nitrogen vacancy near the Al2O3/GaN(0001) interface, 0.9 Å into GaN from interface 2, N-polarity (000-1) face of GaN touching Al2O3, 1 bonds to Al and 3 to Ga by HSE06 hybrid DFT (remark: one site in one model; a metastable level; this method missed its lab check) -> E(+2/+1) − E_V, with E_V of GaN 0.74 eV, distance below the GaN CBM of the Fermi level at which charge states +2 and +1 have equal formation energy 2.47 eV, (+2/+1) charge transition level above the VBM of amorphous Al2O3 2.19 eV, E_C − E_t (+2/+1, a-Al2O3) 3.25 eV
interstitial H near the interface of SiO2 on the polar faces of GaN, site in GaN, distance to interface 1 = 5.0 Å, GaN(0001) of Ga polarity next to SiO2, q = +1: bound to 1 N, q = -1: bound to 3 Ga by TASK (remark: one site in one model; the same calculation in HSE06 missed its lab check) -> E(+1/-1) − E_V, with E_V of GaN 2.40 eV
interstitial H near the interface of pseudomorphic Al0.25Ga0.75N on GaN(0001), 0.1 Å into the Al0.25Ga0.75N from interface 2, the N face, (000-1), of GaN against Al0.25Ga0.75N, bonded to 1 Ga + 1 N at charge +1, bonded to 1 Al + 2 Ga at charge -1 by HSE06 hybrid DFT (remark: one site in one model; this method missed its lab check) -> E(+1/-1) − E_V, with E_V of GaN 2.77 eV, distance below the GaN CBM of the Fermi level at which charge states +1 and -1 have equal formation energy 0.44 eV, E(+1/-1) − E_V, with E_V of Al0.25Ga0.75N 2.98 eV, distance below the Al0.25Ga0.75N CBM of the Fermi level at which charge states +1 and -1 have equal formation energy 0.73 eV
V_N near the Si3N4/GaN interface on the polar faces of GaN, GaN(000-1)/a-Si3N4, N face, interface 2, 5.3 Å into a-Si3N4, site coordinated by 3 Si by HSE06 hybrid DFT (remark: one site in one model; includes a wider rearrangement of the stack; the defect moves or rebonds away from this site; this method missed its lab check) -> E(+1/0) − E_V, with E_V of GaN 2.15 eV, distance below the GaN CBM of the Fermi level at which charge states +1 and 0 have equal formation energy 1.06 eV, (+1/0) charge transition level above the VBM of amorphous Si3N4 1.71 eV, E_C − E_t (+1/0, a-Si3N4) 2.73 eV